Simulation summary

TeO3 (R-3c), Sn_Te center, 1 out of 8; rev-vdW-DF2; total magnetization of the cell: 1.999 μ_B; highest spin moment of any atom: 0.154 μ_B
half-Heusler ScNiSb (F-43m); PET-OMat-S (machine-learned potential); V/N: 18.9 Å³/atom
MgHg7S2Te6 (Pm); r2SCAN0 (remark: doubtful: it includes the strain energy of another functional's geometry); Mg4STe3–Hg4STe3 mixing energy (R3m endmembers as reference): -25.82 meV/atom
Fe4ZnGa(110) surface (C2/m), 10.5 Å thick layer; GGA-PBEsol; vacuum work function: 4.10 eV
MgTi2Rh3 (P4/mmm), neutral B interstitial, 24-atom cell; HSE; density of states within about 0.4 eV of the Fermi energy: 0.349 states/eV per atom
low cristobalite (SiO2), Nb_Si center, 25% Nb substitution; r2SCAN+D3(BJ); total magnetization of the cell: 1 μ_B; highest spin moment of any atom: 0.432 μ_B
GaB2P3 (Cm), V_B^{0} center (site 4 of 4), calculated in a cell of 24 atoms; r²SCAN (remark: doubtful: the cell, or its vacuum, may be too small for this result); calculated largest gap near E_F: 0.985 eV; calculated HOMO-LUMO energy gap ΔE_HL: 0.000 eV
AlB2-type ZrB2 (P6/mmm); v2-sregTM; density of states within about 0.4 eV of the Fermi energy: 0.102 states/eV per atom
Zr2TaGe2(100) surface (P4/mbm), 10.4 Å thick layer; HISS; vacuum work function: 3.80 eV
GdFeO3-type LaTiO3, Cd_La center, 25% Cd substitution; r2SCAN-L; density of states within about 0.4 eV of the Fermi energy: 0.466 states/eV per atom
TaSn2S4Se2 (P-3m1), Sn_i^{0} center, relative to the pure elements, supercell of 36 atoms; r2SCAN+D3(BJ)-ATM+SOC (remark: doubtful: it includes the strain energy of another functional's geometry); E_form: 0.77 eV
Bi2Te2Se (P21/m); DFT-LDA (remark: doubtful: it includes the strain energy of another functional's geometry); enthalpy of formation: -0.14 eV per atom; vs observed: Bi2Te2Se (R-3m): formation enthalpy = -112 kJ/mol
CeRuSn(001) surface (C2/m), 4.8 Å thick layer; GGA-PBEsol (remark: doubtful: the average over energy may be far from the value at the Fermi level itself, and can even change the other way); density of states within about 0.2 eV of the Fermi energy: 1.188 states/eV per atom
GeSiC (I-4m2), As_Si center, 1 out of 10; SCAN+rVV10; density of states within about 0.4 eV of the Fermi energy: 0.130 states/eV per atom
MnNiSTe (R3m), V_Te^{0} center, relative to the pure elements, supercell of 28 atoms; optPBE-vdW (remark: doubtful: it includes the strain energy of another functional's geometry); E_form: 2.24 eV
InSb-IV (Cmcm), Mo_In center (site 1 of 2), 1 out of 12; PET-OMat-S (machine-learned potential); substitution energy: 2.23 eV
Ba5Ag3 (Fmmm), neutral Ag vacancy (site 1 of 3), 32-atom cell; HSE; density of states within about 0.4 eV of the Fermi energy: 0.838 states/eV per atom
RuZnO4(001) surface (P2/c), 5.0 Å thick layer; DFT-LDA; density of states within about 0.2 eV of the Fermi energy: 0.655 states/eV per atom
Ca4MgSe5 (R-3m), neutral O interstitial, 30-atom cell, from the pure elements; MACE-MPA-0 (machine-learned potential); E_form: -1.47 eV
SrFe2NAs (Cmcm), (100) surface, 7.7 Å film; r²SCAN; density of states within about 0.2 eV of the Fermi energy: 0.389 states/eV per atom; spin polarization near the Fermi level: -24.08 %; highest spin moment of any atom: 2.675 μ_B
half-Heusler TiIrAs(110) surface (F-43m), 10.4 Å thick layer; r²SCAN; ionization energy: 4.24 eV
MgAgCuIn (F-43m); HSE; calculated energy band gap: 0.00 eV
Ca2RuPt3Si4 (P-4m2), neutral Pt vacancy (4-fold site), 40-atom cell, from the pure elements; AM05 (remark: doubtful: it includes the strain energy of another functional's geometry); E_form: 3.61 eV
BaMn2Bi2(100) surface (I4/mmm), 6.8 Å thick layer; HSE12 (remark: not the ground state; doubtful: it includes the strain energy of another functional's geometry); surface energy: 1.08 J/m²
GdCo9Si2 (I41/amd); GGA-PBEsol; lattice constant a: 9.535 Å; lattice constant c: 6.188 Å
Rb3RhH6(110) surface (Fm-3m), 12.2 Å thick layer; optB86b-vdW (remark: doubtful: it includes the strain energy of another functional's geometry); surface energy: 0.46 J/m²
MnCu3Al4(110) surface (P4/mmm), 8.2 Å thick layer; HSE; calculated energy band gap: 0.00 eV
Y2GaTe(001) surface (Cmcm), 6.2 Å thick layer; HISS; calculated energy band gap: 0.00 eV
CsCaBr3 (Cmcm), Ba_Cs center, 1 out of 6; rev-vdW-DF2; calculated largest gap near E_F: 4.195 eV; calculated HOMO-LUMO energy gap ΔE_HL: 0.000 eV
ordered Cd0.5Zn0.5O (P2), Y_Zn center (site 2 of 2), 1 out of 6; WC (remark: doubtful: it includes the strain energy of another functional's geometry); substitution energy: -4.35 eV
Ca2YAu2AgIn3(010) surface (Amm2), 13.5 Å thick layer; MGGAC (remark: doubtful); density of states within about 0.2 eV of the Fermi energy: 0.583 states/eV per atom
Cu3Au-type MnPd3(111) surface, 8.9 Å thick layer; HISS; vacuum work function: 4.71 eV